compound	symmetry	system	theory	result
Al₃GaP₄	No. 215	calculated at 300 K	r²SCAN	median free path of the heat carriers 230 nm; thermal-conductivity-weighted median phonon group velocity 3.7 km/s; median phonon scattering time for heat-carrying modes 56 ps
La₃ONS₂	No. 12	-	r²SCAN	maximum phonon wavenumber 599 cm-1; highest LO phonon frequency at Γ 598 cm-1; arithmetic mean of the phonon frequencies 219 cm-1; Debye characteristic temperature from the first moment of the phonon spectrum 420 K; largest phonon band gap 7 cm-1; zero-point energy correction 40.7 meV atom⁻¹